[r2SCAN+rVV10] Na2U2HfTe6 (C2/m): E_form = -1.07 eV/atom
[r²SCAN] Sr2Mg3H10 (C2/m): Bader partial charge averaged over Sr sites = 1.53 e, Bader partial charge averaged over Mg sites = 1.66 e, Bader partial charge averaged over H sites = -0.81 e